DFT (r2SCAN) predicts that NaCaBO3 (C2/c) has a volume of 12.2 Å³/atom.
Experiment gives MoSe2 (P63/mmc) a band gap of 1.1 eV (indirect). hybrid DFT (HSE06) predicts that 2H-molybdenum diselenide (P6₃/mmc) has a computed band gap of 1.60 eV.
r2SCAN with independent particles and r2SCAN's gap predicts that hexagonal strontium zinc oxysulfide (P6₃mc) has an electronic permittivity by independent particles of 4.57, a Abbe number of 15.3 and a spread of the onset of absorption between polarisations of 0.04 eV.
When Ag1 Ga1 Se4 Si1 (orthorhombic) is measured, the density is 5.003 g/cm³ (180 K, calculated from X-ray cell). r2SCAN+rVV10 predicts that tetragonal Ag1 Ga1 Se4 Si1 (I4̄) has a density of 5.11 g/cm³ and a cohesive energy of 3.64 eV/atom.
DFT (r2SCAN) gives orthorhombic tribasic sodium phosphate (Pnma) an electronic permittivity of 2.16.
r2SCAN+rVV10 gives hexagonal Ir3 Lu5 (P6₃/mcm) a magnetic moment of 0.00 μB/atom.
a fit to the RPA's screening (on r2SCAN's bands) predicts that cubic Cl6 Rb2 Se1 (Fm3̄m) has an inverse range of the screening of 1.25 Å⁻¹.
isotropic Eliashberg theory in PBEsol predicts that orthorhombic Ca2 Cu2 Ga1 (Immm) has a superconducting temperature by isotropic Eliashberg theory of 0.0 K.
DFT (PBEsol) predicts that tetragonal Ag1 In1 Pd4 Si1 (P4/mmm) has a magnetic moment of 0.00 μB/atom.
r2SCAN+rVV10 gives tetragonal barium tetrafluorostannate (P4/nmm) a density-of-states mass of the electrons of 1.91 mₑ, an electron mass in the lightest direction of 0.45 mₑ, an electron mass in the heaviest direction of 18.97 mₑ, an electrons' distance to the next band at their edge of 0.00 eV, a density-of-states mass of the holes of 9.25 mₑ and a hole mass in the lightest direction of 1.68 mₑ.
DFT (r2SCAN) predicts that tetragonal Ga2 Nb3 (P4/mbm) has a density of 8.30 g/cm³, an energy above competing phases of -34 meV/atom, a cohesive energy of 5.44 eV/atom and a states at Fermi level of 0.37 per eV per atom.
r2SCAN+rVV10 predicts that mixed-valence perovskite CsAuCl₃ has a lowest optical vibration at Γ of 44 cm⁻¹, a highest vibration at Γ, with the longitudinal shift of 340 cm⁻¹ and a mean frequency of the polar vibrations of 56 cm⁻¹.
DFT (r2SCAN) gives tetragonal Ag2 Na1 P1 S4 (I4̄2m) a volume of 22.5 Å³/atom.
hybrid DFT (HSE06) gives monoclinic S3 Tl2 Zr1 (P2₁/m) a computed band gap of 1.56 eV.
DFT (r2SCAN) predicts that cubic Rh1 Sc1 Sn1 Zn1 (F4̄3m) has a formation energy of -0.56 eV/atom.
r2SCAN+rVV10 gives Na2SnF6 (P42/mnm) a static dielectric constant of 4.4.
DFT (r2SCAN) gives orthorhombic Au1 Sr1 (Cmcm) a width of the clear window above the lowest plasmon of 0.00 eV, a width of the hyperbolic range of photon energy of 0.00 eV, a chroma C* of 17, a lightness L* of 72, a redness a* of 10 and a yellowness b* of 13.
DD-r2SCANH with spin-orbit coupling gives orthorhombic Cl1 K2 Nb1 O3 (Aem2) an excess of the least direct gap over the band gap by DD-r2SCANH of 0.47 eV.
DFT (PBEsol) predicts that cubic Ca1 Pd4 Y3 (Im3̄m) has a volume of 20.7 Å³/atom.
DFT (r2SCAN) predicts that orthorhombic Al2 Ba1 Pd1 (Cmcm) has a formation energy of -0.64 eV/atom.
DFT (r2SCAN) gives rhombohedral Ag1 Na1 Nb2 O6 (R3) a formation energy of -2.41 eV/atom.
vdW-DF3-opt2 gives rhombohedral scandium oxychloride (R3̄m) a density of 3.30 g/cm³ and an energy above competing phases of -54 meV/atom.
r2SCAN+rVV10 predicts that monoclinic Cl2 Se2 Zr1 (C2/m) has a hole mass in the heaviest direction of 34.51 mₑ, a holes' distance to the next band at their edge of 0.87 eV, an electrons' least distance to the next band, among the states near their edge of 0.25 eV, a holes' least distance to the next band, among the states near their edge of 0.68 eV, a distance from the electrons' edge to the other spin's of 0.00 eV and a distance from the holes' edge to the other spin's of 0.00 eV.
hybrid DFT (HSE06) gives tetragonal Cd1 Ga1 In1 Se4 (I4̄) a computed band gap of 1.80 eV.
r2SCAN+rVV10 predicts that monoclinic Cs1 F4 I2 K1 (C2/c) has a field gradient Vzz at I of 206.13 10²¹ V/m², an asymmetry η of the gradient at I of 0.01 and a frequency of ¹²⁷I's highest NQR line of 1028.7 MHz.
r2SCAN+D4 predicts that orthorhombic C1 N4 Si2 (Aea2) has a density-of-states mass of the electrons of 2.04 mₑ, an electrons' least distance to the next band, among the states near their edge of 0.24 eV, an electron mass in the lightest direction of 0.64 mₑ, an electron mass in the heaviest direction of 7.38 mₑ, an electrons' distance to the next band at their edge of 0.65 eV and a density-of-states mass of the holes of 6.44 mₑ.
r2SCAN+rVV10 predicts that orthorhombic I4 Pb1 Tl2 (Cmmm) has a binding energy of the indirect exciton with the ions' screening of 0.0473 eV, a binding energy of the lowest exciton with the ions' screening of 0.0473 eV, a radius of the lowest exciton with the ions' screening of 16.1 Å, a phonon energy under which nine tenths of the ions' screening lies of 13 meV, a share by which the ions weaken the lowest exciton's binding of 51 % and a ratio of the direct exciton's binding energy to the energy of the highest polar phonons of 4.65.
DFT (r2SCAN) gives orthorhombic Ca4 Li3 N4 Rh1 (Cmmm) a formation energy of -0.76 eV/atom.
r2SCAN, of the electrons alone predicts that LuSeCl (Pmmn) has a birefringence of 0.467 and a refractive index of 2.140.
DFT (r2SCAN) gives tetragonal H4 Na2 Pt1 (I4/mmm) a density of 4.50 g/cm³ and an energy above competing phases of -33 meV/atom.
r2SCAN, harmonic predicts that cubic Cl6 Cs2 Ir1 Tl1 (Fm3̄m) (element: Cs) has a lowest optical phonon at Γ (negative if imaginary) by r2SCAN of 32 cm⁻¹, a highest phonon at Γ without the LO shift by r2SCAN of 327 cm⁻¹, a lowest phonon among the waves that double the cell (negative if imaginary) by r2SCAN of 26 cm⁻¹, a most imaginary phonon (negative, or 0 if there is none) by r2SCAN of 0 cm⁻¹, a top of the phonon spectrum by r2SCAN of 327 cm⁻¹ and a mean phonon frequency by r2SCAN of 126 cm⁻¹.
r2SCAN+rVV10 predicts that orthorhombic Ca1 Na1 S4 Ta1 (Pnma) has a computed least direct gap of 2.84 eV.